First-principles data

Q: What does HISS give for an O vacancy with one H inside, in amorphous InGaO (cation ratio In:Ga = 1:2) (remark: a learned potential made the glass; not checked against measurements; leaves out levels buried in the valence band; some of its traps are shallow in r2SCAN, and may ionise in a larger cell)?
A: The SD over sites of the filled KS defect level, q = -1 is 0.42 eV.

Task: estimate the HSE06 (relaxed in HSE06) result for an O vacancy holding one H in amorphous In-Ti oxide (In:Ti = 5:1) (remark: a learned potential made the glass; not checked against measurements; leaves out levels buried in the valence band; some of its traps are shallow in r2SCAN, and may ionise in a larger cell).
Answer: SD over sites of the filled KS defect level, q = -1 0.19 eV

Q: What does HSE06 (relaxed in HSE06) give for an O vacancy occupied by a single H atom in amorphous In-Ga-Sn-O (In:Ga:Sn = 4:1:1) (remark: a learned potential made the glass; not checked against measurements; leaves out levels buried in the valence band; some of its traps are shallow in r2SCAN, and may ionise in a larger cell)?
A: The SD over sites of the filled KS defect level, q = -1 is 0.29 eV.

Q: What does DD-PBE0 give for an O vacancy holding one H in amorphous Ga-Zn oxide (Ga:Zn = 5:1) (remark: a learned potential made the glass; not checked against measurements; leaves out levels buried in the valence band)?
A: The SD over sites of the filled KS defect level, q = -1 is 0.25 eV.